| crystal | case | functional | PE gain (t = 152.31 fs) [eV] |
|---|---|---|---|
| initially bare TiN(100), then modified (N replaced by 2 O: 2.8 per nm²) | recoil ejection of TiO from the surface, kick along the outward normal to the group TiO as a whole, which has 3 Ti-N and 2 Ti-O bonds to the surface and whose Ti lies 1.64 Å below the highest atom, 0.71 nm² cell at 0 K, one trajectory after a recoil of 6.981 eV | r2SCAN molecular dynamics | 6.10 |